DFT results

* monoclinic MoO2(TeO3) (P21): r2SCAN+rVV10 net magnetic moment μ 0.00 μB per atom
* trigonal Sr19V12O49 (P3): r2SCAN net magnetic moment μ 0.00 μB per atom
* rhombohedral TiBH (R-3m): phonons alone in r2SCAN, at 300 K electronic mean free path ℓ at room temperature calculated with r²SCAN 19.5 nm
* monoclinic BaTl4 (C2/m): r2SCAN crystal density 9.81 g/cm3, E_hull (compound itself excluded from the hull) 3 meV/atom, cohesive energy per atom 2.39 eV per atom, electronic DOS g(EF) 0.40 per eV per atom